Calculated properties

RuPt$_{3}$Cu$_{2}$Al$_{6}$ [I4mm]; r2SCAN (remark: doubtful: the cell and its end members may not have kept one structure); energy of mixing ΔE$_{mix}$ (reference states: Ru$_{2}$CuAl$_{3}$ and Pt$_{2}$CuAl$_{3}$, both in space group P4/mmm): -16.27 meV/atom